First-principles data

* C2H10AlB5N2O10 (space group Pc, #7), (100) surface plane, outermost layer O, subsurface BO, from the bulk band edges: HSE06 valence band maximum below the vacuum level 9.6 eV
* CaY2S4 (space group Pnma), Tb on Ca's site, in the growth that favours it most: r²SCAN with HSE06 band edges (remark: further charges may be stable) formation energy with the Fermi level at midgap -1.21 eV
* Ca7LiGe3H3 (space group Pnma, #62), arsenic-on-germanium substitution (As_Ge), Wyckoff site 4c, atomic coordinates 0.39, 0.25, 0.42: r²SCAN with HSE06 band edges (+/0) charge transition level above the VBM 1.23 eV, (+/0) charge transition level below the CBM 0.01 eV
* normal spinel Al2MgO4, scandium-on-magnesium substitution (Sc_Mg), growth conditions giving the lowest defect formation energy: r²SCAN with HSE06 band edges (remark: further charges may be stable) formation energy with the Fermi level at midgap -0.46 eV